Compound	Symmetry	System	Method	Remark	Result
TiSi2N4	R-3	-	the study of doping limits (r2SCAN, against HSE06's band edges)	-	p-type doping limit above the VBM 0.08 eV; EC − EF at the n-type doping limit -0.29 eV
MgBeSi2N4	Pc	(210)-oriented surface	r2SCAN+rVV10	-	surface energy γ 2.5 J/m^2
Ta7Nb12N20	R-3m	(01-12)-oriented surface	DFT-r2SCAN	-	surface energy γ 2.5 J/m^2
A15 Nb3Ge	Pm-3n	(211) surface	r2SCAN+rVV10	-	vacuum work function 3.9 eV
Sr4Ti4O11	Amm2	-	DFT-r2SCAN	the magnetic order is undecided	net spin moment 0.1 μ_B/atom
NaAgMgSiO4	Pc	-	r2SCAN+rVV10	-	modulus of rigidity 35 GPa; modulus of elasticity in tension 95 GPa
Sc2HfN3	I4/mmm	(001) surface	DFT-r2SCAN	-	surface energy γ 1.5 J/m^2
In8CAs7HS31	P1	-	r2SCAN+rVV10	-	incompressibility 22 GPa
Co3FeNbTe4	Cm	-	DFT-r2SCAN	-	crystallographic density Dx 7.41 g/cc; energy relative to the most stable decomposition products 148 meV atom⁻¹; E_coh per atom 3.98 eV per atom
Li6Be2O5	P-1	-	DFT-r2SCAN	-	volume 8 Å³/atom
NaCo2O4	R-3m	(0001)-oriented surface	RPBE	-	ΔE_O (RPBE) 3.31 eV
MgBe3Te4	I-42m	-	HSE06 with spin-orbit coupling where it matters, averaged at 300 K, over all directions	-	HSE06 mean hole effective mass mh* 0.54 m_e
GeSb2Se4	R3m	-	r2SCAN+rVV10	-	net spin moment 0.0 μ_B/atom
Co2MoN3	Imm2	-	DFT-r2SCAN	-	highest magnetic moment on any atom 1.70 Bohr magnetons; μ_0M_s 0.00 T; absolute spin polarisation at the Fermi level 0.00 %; ferromagnetic stabilization energy relative to the lowest competing magnetic order -77 meV per magnetic atom
CaMgTeSe	P6_3mc	-	r2SCAN+rVV10	-	net spin moment 0.0 μ_B/atom
K2Zn2ZrS5	Cmc2_1	-	DFT-r2SCAN	another defect is cheaper	energy cost of the most favourable interchange of two atoms of different species 1.59 eV
Sc4Zr3WN8	R-3m	-	DFT-PBEsol	-	net spin moment 0.0 μ_B/atom
CsGa(NH2)F3	P212121	-	DFT-HSE06	-	computed Eg 5.4 eV
Mn3Fe3BP2	P-62m	(21-31)-oriented surface	DFT-r2SCAN	-	surface energy γ 2.0 J/m^2
ZnInAl4As5Te	Pc	-	DFT-r2SCAN	-	E_f -0.6 eV per atom
calcium monoaluminate-II	-	-	DFT-r2SCAN	-	incompressibility 90 GPa
Sn3Se4	R-3m	-	r2SCAN+rVV10	-	volume 26 Å³/atom
Sr3Pt2Sb2Cl2	R-3m	-	r2SCAN+rVV10	-	net spin moment 0.0 μ_B/atom
CaLu2ZrTe6	C2/m	-	G0W0@r2SCAN (with r2SCAN's spin-orbit coupling added)	-	computed lowest direct G₀W₀ quasiparticle gap including SOC 1.47 eV; computed difference between the direct and fundamental band gaps (G0W0+SOC) 0.53 eV
Ta3Ga2N2	P-6m2	-	DFT-r2SCAN	-	incompressibility 217 GPa
Cu2SiTe3	Cc	-	DFT-r2SCAN	-	volume 26 Å³/atom
NaLaTi2O6	Pmn21	-	r2SCANh	-	E_f -3.3 eV per atom
Mg5Bi2Te2	P-4m2	-	r2SCAN+rVV10	-	crystallographic density Dx 4.59 g/cc; energy relative to the most stable decomposition products 7 meV atom⁻¹; E_coh per atom 2.75 eV per atom
Ta2NbC3	P6_3/mmc	-	DFT-r2SCAN	-	net spin moment 0.0 μ_B/atom
SnGeO2F4	P21/c	(010) surface	r2SCAN+rVV10	-	semi-local DFT electron affinity (EA) 7.35 eV; ionisation potential from a semi-local functional 10.19 eV
La6Si2O3N6	P-1	-	DFT-HSE06	-	computed lowest direct bandgap 1.22 eV; bandgap calculated with spin–orbit coupling (SOC) 0.90 eV
wolframite nickel tungsten oxide	-	-	DFT-r2SCAN	-	crystallographic density Dx 8.00 g/cc; energy relative to the most stable decomposition products -60 meV atom⁻¹